With B2GP-PLYP-D3(BJ)//ωB97X-D3(BJ), we obtain for gaseous Al(AsH3) (name: (arsine)aluminium) (remark: not checked against measurements) a vertical ionization energy of 5.45 eV, an adiabatic ionization energy of 5.34 eV, a vertical electron affinity of 0.29 eV, an adiabatic electron affinity of 0.43 eV and an anion vertical detachment energy of 0.53 eV.
With B2GP-PLYP-D3(BJ)//ωB97X-D3(BJ), we obtain for gaseous CF3CH=CHCF3 (name: (E)-1,1,1,4,4,4-hexafluoro-2-butene) a vertical ionization energy of 12.02 eV, an adiabatic ionization energy of 11.54 eV and an adiabatic electron affinity of 0.45 eV.
Calculations on gaseous N2H2 (name: diazene) with CCSD(T)//ωB97X-D3(BJ) yield a vertical ionization energy of 10.15 eV and an adiabatic ionization energy of 9.57 eV.
With PBE0-D3(BJ)//ωB97X-D3(BJ), we obtain for gaseous RuBr(CO)4 (name: bromotetracarbonylruthenium) (remark: not checked against measurements) a vertical ionization energy of 7.89 eV, an adiabatic ionization energy of 7.61 eV, a vertical electron affinity of 2.20 eV, an adiabatic electron affinity of 2.79 eV and an anion vertical detachment energy of 3.76 eV.
Calculations on gaseous Hf(NH2)(NMe2)2 (name: amidobis(dimethylamido)hafnium) with r2SCAN-D4//ωB97X-D3(BJ) (remark: not checked against measurements) yield a vertical ionization energy of 5.66 eV, an adiabatic ionization energy of 5.47 eV, an adiabatic electron affinity of 0.06 eV and an anion vertical detachment energy of 0.27 eV.
With CCSD(T)//ωB97X-D3(BJ), we obtain for gaseous SnO2 (name: tin dioxide) (remark: not checked against measurements) a vertical ionization energy of 11.10 eV, an adiabatic ionization energy of 10.93 eV, a vertical electron affinity of 1.26 eV, an adiabatic electron affinity of 2.25 eV and an anion vertical detachment energy of 3.21 eV.
Calculations on gaseous RhBr2 (name: rhodium dibromide) with ωB97M-V//ωB97X-D3(BJ) (remark: not checked against measurements) yield a vertical ionization energy of 9.92 eV, a vertical electron affinity of 3.42 eV, an adiabatic electron affinity of 3.55 eV and an anion vertical detachment energy of 3.64 eV.
Calculations on gaseous RuH(CO) (name: carbonylhydridoruthenium) with CCSD(T)//ωB97X-D3(BJ) (remark: not checked against measurements) yield a vertical ionization energy of 8.18 eV, an adiabatic ionization energy of 8.05 eV and a vertical electron affinity of 0.92 eV.
With PBE0-D3(BJ)//ωB97X-D3(BJ), we obtain for gaseous GaF(NH2) (name: amidofluorogallium) (remark: not checked against measurements) a vertical ionization energy of 9.15 eV, an adiabatic ionization energy of 7.88 eV, a vertical electron affinity of 1.56 eV, an adiabatic electron affinity of 1.98 eV and an anion vertical detachment energy of 2.36 eV.
Calculations on gaseous GaMe2(OH2) (name: aquadimethylgallium) with ωB97M-V//ωB97X-D3(BJ) (remark: not checked against measurements) yield a vertical ionization energy of 6.32 eV, an adiabatic ionization energy of 5.03 eV, a vertical electron affinity of 0.24 eV, an adiabatic electron affinity (the anion is in loosely held pieces) of 1.15 eV and an anion vertical detachment energy (the anion is in loosely held pieces) of 1.73 eV.
Calculations on gaseous H2Se (name: hydrogen selenide) with PBE0-D3(BJ)//ωB97X-D3(BJ) yield a vertical ionization energy of 9.75 eV.
With CCSD(T)//ωB97X-D3(BJ), we obtain for gaseous CF3OCH3 (name: methyl trifluoromethyl ether) a vertical ionization energy of 12.39 eV and an adiabatic ionization energy of 11.55 eV.
Calculations on gaseous Ni(MeCp)2 (name: bis(methylcyclopentadienyl)nickel) with r2SCAN-D4//ωB97X-D3(BJ) yield a vertical ionization energy of 6.13 eV and an adiabatic ionization energy of 5.82 eV.
With r2SCAN-D4//ωB97X-D3(BJ), we obtain for gaseous AlF3(CO) (name: carbonyltrifluoroaluminium) (remark: not checked against measurements) a vertical ionization energy of 13.06 eV, a vertical electron affinity of 0.39 eV, an adiabatic electron affinity of 1.50 eV and an anion vertical detachment energy of 2.61 eV.
With B2GP-PLYP-D3(BJ)//ωB97X-D3(BJ), we obtain for gaseous WF2Cl4 (name: tetrachlorodifluorotungsten) (remark: not checked against measurements) a vertical ionization energy of 11.40 eV, an adiabatic ionization energy of 10.43 eV, a vertical electron affinity of 3.79 eV, an adiabatic electron affinity of 4.04 eV and an anion vertical detachment energy of 4.19 eV.
Calculations on gaseous GeH2(OMe2) (name: (dimethyl ether)dihydridogermanium) with PBE0-D3(BJ)//ωB97X-D3(BJ) (remark: not checked against measurements) yield a vertical ionization energy of 7.98 eV, an adiabatic ionization energy of 7.27 eV, an adiabatic electron affinity (the anion is in loosely held pieces) of 0.70 eV and an anion vertical detachment energy (the anion is in loosely held pieces) of 1.36 eV.